gas-phase reaction GeH3(NEt2) → GeH2(NEt2) + H by a collision-limit estimate on PBE0-D3(BJ) (remark: not checked against measurements) => log10 of an upper bound on the high-pressure rate constant in s⁻¹ (200 °C) -18.0, log10 of an upper bound on the high-pressure rate constant in s⁻¹ (300 °C) -11.9, log10 of an upper bound on the high-pressure rate constant in s⁻¹ (400 °C) -7.6